DFT results

| Formula | System | Method | Remark | max. bond angle F-W-O [°] |
|---|---|---|---|---|
| gaseous WF4(OH)⁻ | triplet, anion of: tetrafluoro(hydroxo)tungsten | ωB97X-D3(BJ) | a ground state's spin is unsure | 118 |
| gaseous WF5(OEt) | name: ethoxopentafluorotungsten | ωB97X-D3(BJ) | - | 173 |
| gaseous WF5(OEt)⁺ | doublet, cation of: ethoxopentafluorotungsten | ωB97X-D3(BJ) | the ion is at best metastable | 178 |